compound	case	functional	bilayer binding energy [J/m^2]
At2Pb	2D form, bilayer, 0° twist, At atop Pb	rVV10	0.270